* hydroxylated wurtzite ZnO(0001) (5.6 bridging OH/nm²), Sn atom (in ClHOSn; bonded to O and Cl, and to 2 O of the surface) of the adsorbed product of the step O-SnCl3* + H2O → O-SnCl2(OH)* + HCl (earlier: SnCl4 binds at O-H and loses Cl as HCl), coverage 0.92 per nm²: PBEsol ΔSCF on r²SCAN+rVV10 geometries (remark: not checked against measurements; the slab has an unscreened polarization field; the product may have lower forms; less sure, as electrons probably drifted into a level that the hole pulls down) core-level Sn 3d5/2 binding-energy shift (relative to Sn bonded to 4 Cl in gaseous SnCl4) -4.92 eV
* hydroxylated monoclinic HfO2(-111), with 2.3 terminal OH and 2.3 bridging OH per nm², Sn atom (in C6H18N3Sn; bonded to 3 N, and to 2 O of the surface) of the adsorbed product of the step O-H* + Sn(NMe2)4 → O-Sn(NMe2)3* + HNMe2, coverage 0.76 per nm²: PBEsol ΔSCF on r²SCAN+rVV10 geometries (remark: not checked against measurements; the product may have lower forms) core-level Sn 3d5/2 binding-energy shift (relative to Sn bonded to 4 N in gaseous Sn(NMe2)4) -0.17 eV
* OH-covered β-Ga2O3(010) (terminal hydroxyl density 5.8 nm⁻², bridging hydroxyl density 5.8 nm⁻²), Sn atom (in C4H12N2Sn; bonded to 2 N, and to 4 O of the surface) of the adsorbed product of the step O-H* + O-Sn(NMe2)3* → (O)2Sn(NMe2)2* + HNMe2 (earlier: Sn(NMe2)4 binds at O-H and loses NMe2 as HNMe2), coverage 0.73 per nm²: PBEsol ΔSCF on r²SCAN+rVV10 geometries (remark: not checked against measurements; the product may have lower forms) core-level Sn 3d5/2 binding-energy shift (relative to Sn bonded to 4 N in gaseous Sn(NMe2)4) -0.48 eV
* hydroxylated cubic bixbyite In2O3(111) (3.4 bridging OH/nm²), Sn atom (in C4H13N2OSn; bonded to O and 2 N, and to 2 O of the surface) of the adsorbed product of the step O-Sn(NMe2)3* + H2O → O-Sn(NMe2)2(OH)* + HNMe2 (earlier: Sn(NMe2)4 binds at O-H and loses NMe2 as HNMe2), coverage 0.56 per nm²: PBEsol ΔSCF on r²SCAN+rVV10 geometries (remark: not checked against measurements; the product may have lower forms) core-level Sn 3d5/2 binding-energy shift (relative to Sn bonded to 4 N in gaseous Sn(NMe2)4) -1.08 eV